{"compound": "amorphous In-Ga-O with In:Ga = 1:2", "system": "O atom (bonded to 2 In and 2 Ga at 1.89 to 2.39 Å), sample 5, generated by quenching, no defect introduced", "method": "LAK on r²SCAN geometries", "remark": "such values missed their lab check; a learned potential made the glass", "nuclear quadrupole coupling constant C_Q of ¹⁷O [MHz]": -2.14}
{"compound": "amorphous In-Ga-O with In:Ga = 1:5", "system": "O atom (bonded to 1 In and 2 Ga at 1.81 to 2.08 Å), sample 7, generated by quenching, no defect introduced", "method": "r²SCAN with semicore states", "remark": "such values missed their lab check; a learned potential made the glass", "nuclear quadrupole coupling constant C_Q of ¹⁷O [MHz]": 5.69}
{"compound": "amorphous In-Zn-O with In:Zn = 1:2", "system": "O atom (bonded to 2 In and 2 Zn; 3.51 Å from the defect) at an O vacancy holding one H (charge -1; as H on metal; the missing O was bonded to 5 Zn; nearest metals Zn at 1.8 Å, Zn at 1.9 Å, Zn at 2.1 Å, Zn at 2.2 Å and Zn at 2.3 Å)", "method": "LAK on r²SCAN geometries", "remark": "such values missed their lab check; a learned potential made the glass; it may ionize in a larger cell; metals trap two of the electrons, and in HSE06 such forms are almost never as stable as charge +1", "nuclear quadrupole coupling constant C_Q of ¹⁷O [MHz]": -3.28}
{"compound": "amorphous Ga2O3 (a-Ga2O3)", "system": "O atom (neighbours Ga at 1.86 Å (which has 4 O), Ga at 1.87 Å (4 O), Ga at 1.92 Å (4 O); 2.36 Å from the defect) at an O vacancy (charge 0; the missing O was bonded to 3 Ga; nearest metals Ga at 1.6 Å, Ga at 1.8 Å, Ga at 2.1 Å, Ga at 3.1 Å and Ga at 3.3 Å)", "method": "r2SCAN", "remark": "such values missed their lab check; a learned potential made the glass", "nuclear quadrupole coupling constant C_Q of ¹⁷O [MHz]": 6.51, "electric field gradient asymmetry parameter": 0.45}
{"compound": "amorphous In-Ga-Zn-O (In:Ga:Zn = 3:1:1)", "system": "O atom (bonded to 2 In and 1 Zn; to 2 In and 2 Zn without the defect; 3.00 Å from the defect) at an O vacancy holding one H (charge -1; as H on metal; the missing O was bonded to 2 In and 2 Zn; nearest metals Zn at 1.7 Å, In at 2.2 Å, Zn at 2.3 Å, In at 2.6 Å and Zn at 3.7 Å)", "method": "LAK on r²SCAN geometries", "remark": "such values missed their lab check; a learned potential made the glass; it may ionize in a larger cell; metals trap two of the electrons, and in HSE06 such forms are almost never as stable as charge +1", "nuclear quadrupole coupling constant C_Q of ¹⁷O [MHz]": 4.05}
{"compound": "amorphous In-Zn-O with In:Zn = 1:1", "system": "O atom (neighbours Zn at 1.94 Å (which has 4 O), Zn at 2.08 Å (4 O), Zn at 2.09 Å (4 O), In at 2.18 Å (5 O); 2.6 Å from the defect) at interstitial H (charge -1; as H on metal; nearest metals Zn at 1.7 Å, Zn at 1.8 Å, Zn at 2.8 Å, Zn at 3.1 Å and In at 3.5 Å)", "method": "r2SCAN", "remark": "such values missed their lab check; a learned potential made the glass; usually not the lowest form at this charge", "nuclear quadrupole coupling constant C_Q of ¹⁷O [MHz]": 3.06, "electric field gradient asymmetry parameter": 0.81}
{"compound": "amorphous In-Ga-O with In:Ga = 2:1", "system": "O atom (bonded to 3 In and 1 Ga; 2.78 Å from the defect) at an O vacancy (charge +2; the missing O was bonded to 2 In and 1 Ga; nearest metals Ga at 2.0 Å, In at 2.3 Å, In at 2.6 Å, Ga at 2.9 Å and Ga at 3.7 Å)", "method": "HSE06 on r²SCAN geometries", "remark": "such values missed their lab check; a learned potential made the glass", "nuclear quadrupole coupling constant C_Q of ¹⁷O [MHz]": -4.11}
{"compound": "amorphous In-Ga-Zn-O (In:Ga:Zn = 1:4:1)", "system": "O atom (bonded to 2 Ga and 1 Zn; to 3 Ga without the defect; 2.88 Å from the defect) at an O vacancy holding one H (charge -1; as H on metal; the missing O was bonded to 3 Ga; nearest metals Ga at 1.5 Å, Ga at 2.1 Å, Ga at 2.4 Å, Ga at 3.7 Å and Ga at 3.8 Å)", "method": "LAK on r²SCAN geometries", "remark": "such values missed their lab check; a learned potential made the glass; metals trap two of the electrons, and in HSE06 such forms are almost never as stable as charge +1", "nuclear quadrupole coupling constant C_Q of ¹⁷O [MHz]": 4.52}